First-principles data

When CdZnO2 (P3m1) is calculated with PET-OMAD-S (machine-learned potential), the elastic modulus C44 is 19.70 GPa, the Poisson's ratio (Voigt–Reuss–Hill average) is 0.397, the polycrystalline P-wave velocity is 4.884 km/s, the isotropic aggregate VS is 2.021 km/s and the elastic Debye temperature θD is 283.5 K.